Calculated properties

Within r2SCAN, the (100) facet of Fe2Ni5 (space group C2/m) (15.0 Å slab) is found to have a net magnetic moment μ of 1.3 μB/atom.